Computed values

Re2O3Cl7 (P21/c); r2SCAN+rVV10; number of 5d electrons per rhenium atom in filled states: 4.3; VBM-referenced center of mass of the occupied Re 5d partial DOS: -5.62 eV; number of 2p electrons per oxygen atom in filled states: 4.4; VBM-referenced center of mass of the occupied O 2p partial DOS: -5.02 eV; number of 3p electrons per chlorine atom in filled states: 5.3; VBM-referenced center of mass of the occupied Cl 3p partial DOS: -2.73 eV
Cs2ReBr4Cl2 (C2/m); r2SCAN+rVV10; formation energy relative to the convex hull: 35 meV/atom; cohesive energy (E_coh): 3.40 eV per atom; D_calc: 4.87 g/cc; formation energy per atom including spin-orbit coupling: -1.380 eV per atom
CaCr(PO4)2 (P-3); r2SCAN+U; net magnetization: 0.2 μ_B/atom
C26H28N6 (P-1); r2SCAN+rVV10; slope of E_g versus pressure: -84.1 meV/GPa; calculated band-gap deformation potential dE_g/d ln V: 0.97 eV; calculated a_V (lowest direct gap): 0.91 eV; bulk modulus under hydrostatic loading: 11.5 GPa
Sr4PbCeO8 (P2/m); DFT-r2SCAN; average Bader volume of Sr: 16.9 Å³; average Bader volume of Pb: 15.1 Å³; average Bader volume of Ce: 16.0 Å³; average Bader volume of O: 15.7 Å³
Rb4KCu3F12 (I4/mmm); DFT-r2SCAN; effective mass of electrons in the (001) plane: 0.93 m_e
ordered Ba0.5Ca0.5AuZn (P-3m1); DFT-r2SCAN; spectral reflectance R(λ) at 450 nm: 62 %; spectral reflectance R(λ) at 550 nm: 57 %; spectral reflectance R(λ) at 633 nm: 58 %; spectral reflectance R(λ) at 650 nm: 57 %
perovskite CaCrO3; DFT-HSE06; calculated VBM–CBM gap: 2.1 eV
LaCu3 (Pnma); DFT-r2SCAN; Im ε_inter at ħω = 3 eV: 12; Im ε_inter at ħω = 5 eV: 6.5
TaAlB4 (Immm); DFT-r2SCAN; number of 5d electrons per tantalum atom in filled states: 4.0; occupied Ta 5d band center relative to the Fermi level: -4.39 eV; number of 3p electrons per aluminum atom in filled states: 1.4; occupied Al 3p band center relative to the Fermi level: -8.49 eV; number of 2p electrons per boron atom in filled states: 2.7; occupied B 2p band center relative to the Fermi level: -6.13 eV
C17H16N2O4S (P-1); r2SCAN+rVV10; average Bader volume of C: 9.0 Å³; average Bader volume of H: 6.2 Å³; average Bader volume of O: 15.9 Å³; average Bader volume of N: 14.0 Å³; average Bader volume of S: 23.1 Å³
La3AsS2 (Immm); r2SCAN+rVV10; ΔH_f: -2.3 eV per atom